Computed values

Task: estimate the PET-OMat-S (machine-learned potential) result for a neutral missing As atom (VAs) (next to 6 Cu and 1 Mg) in MgCuAs [P3m1, #156] (54-atom simulation cell, with respect to the elemental phases).
Answer: ΔE_f 1.70 eV

Q: What does PET-OMAD-S (machine-learned potential) give for a neutral K-on-Rb antisite in RbKLi2Se2 [P4mm] (48-atom cell, from the pure elements)?
A: The ΔE_f is -0.07 eV.